pyrostilpnite silver orthothioantimonite by r2SCAN -> rms displacement at 298 K (S, a) 0.146 Å, rms displacement at 298 K (S, b) 0.138 Å, rms displacement at 298 K (S, c) 0.143 Å
LaZnAl11O19 in P63mc by r2SCAN -> rms displacement at 298 K (O, c) 0.063 Å, rms displacement at 298 K (O, perpendicular to c) 0.062 Å